Calculated properties

HSE06 hybrid DFT predicts that Ba3ZrO5 [Cm] has a calculated direct gap Eg^dir of 4.66 eV and a volumetric mass density of 5.87 g/cm³.
HSE06 hybrid DFT predicts that Cs4KLiGa2F12 [R-3m] has a calculated direct gap Eg^dir of 8.69 eV.
HSE06 hybrid DFT gives Mg(IO3)2 [P2_1] a calculated direct gap Eg^dir of 5.07 eV.
HSE06+D3 gives C4H2S4 [P1] a calculated direct gap Eg^dir of 1.62 eV and a volumetric mass density of 1.93 g/cm³.
HSE06 hybrid DFT predicts that TlZnVO4 [P63] has a calculated direct gap Eg^dir of 4.62 eV.
HSE06 hybrid DFT predicts that CsTl4F5 [I-4] has a calculated direct gap Eg^dir of 4.34 eV, a volumetric mass density of 6.95 g/cm³ and an E_compound − E_competing phases of 23 meV per atom.
r2SCAN+U predicts that NiCr2O7 [P21] has a calculated direct gap Eg^dir of 2.38 eV.
HSE06 hybrid DFT predicts that ScVCO2 [P3m1] has a calculated direct gap Eg^dir of 0.37 eV.
HSE06 hybrid DFT gives Bi3Te3BrCl2 [P31m] a calculated direct gap Eg^dir of 1.83 eV.
r2SCAN meta-GGA gives Cs3SrTlSn3 [Cmc21] a calculated direct gap Eg^dir of 1.16 eV.
HSE06 hybrid DFT gives KN3 [C2/m] a calculated direct gap Eg^dir of 5.29 eV.
HSE06 hybrid DFT gives SiHF3 [Pnma] a calculated direct gap Eg^dir of 10.41 eV.